Calculated properties

formula & case & functional & remark & vacancy-mediated migration barrier into an adjacent Ta vacancy [eV] \\
\hline
substitutional B on the Ta site in amorphous Ni$_{50}$Ta$_{50}$ & mean value over the sites sampled & PBEsol on r2SCAN geometries & not checked against measurements; a learned potential made the glass; only 1 site gave a value; sites were chosen for an easy hop of the host's atom & 0.93 \\
substitutional Pd on the Ta site in amorphous Ru$_{37}$Ta$_{37}$N$_{26}$ & mean value over the sites sampled & r2SCAN meta-GGA & not checked against measurements; a learned potential made the glass; only 2 sites gave a value; sites were chosen for an easy hop of the host's atom & 1.18 \\
substitutional Bi on the Ta site in amorphous Cu$_{50}$Ta$_{50}$ & mean value over the sites sampled & r2SCAN meta-GGA & not checked against measurements; a learned potential made the glass; some hops end in hardly any well; only 2 sites gave a value; sites were chosen for an easy hop of the host's atom & 0.21 \\
P on Ta's site in amorphous Ta4N & mean over sites & PBEsol on r2SCAN geometries & not checked against measurements; a learned potential made the glass; some hops don't start from their lowest state; some hops end in hardly any well; sites were chosen for an easy hop of the host's atom & 1.66 \\
substitutional Bi on the Ta site in amorphous Ni$_{50}$Ta$_{50}$ & mean value over the sites sampled & RPBE on r2SCAN geometries & not checked against measurements; a learned potential made the glass; some hops end in hardly any well; only 2 sites gave a value; sites were chosen for an easy hop of the host's atom & 0.14 \\